Computed values

HSE predicts that a defect pair of calcium incorporated on the gallium sublattice and nitrogen incorporated on the oxygen sublattice (CaGa–NO) in beta-gallium oxide (charge +3, spin 1/2, on the O site with 3 Ga at a mean 1.91 Å and the Ga site with 6 O at a mean 2.00 Å, about C1 symmetry, nucleus: Ga with 5 O at 1.84 to 2.15 Å, 2.72 Å from the atom with the most spin) has a ⁶⁹Ga quadrupole coupling constant of 36.9 MHz, a η_EFG of 0.07, a spin-up minus spin-down electron count in the atom's Voronoi cell of 0.005 electrons, an integrated s spin density inside the atomic PAW sphere of 0.001 electrons and an atomic d spin population ρ_d (PAW sphere) of 0.003 electrons. DD-PBE0 on HSE06 geometries predicts that Zn on Ga's site next to Zn on Ga's site in wurtzite GaN (space group P63mc) (charge -1, spin 1/2, about Cs symmetry, nucleus: Ga with 4 N at 1.93 to 1.96 Å, 4.91 Å from the atom with the most spin, mean of 2 alike) has a ⁶⁹Ga quadrupole coupling constant of -5.45 MHz and a spin-up minus spin-down electron count in the atom's Voronoi cell of 0.003 electrons.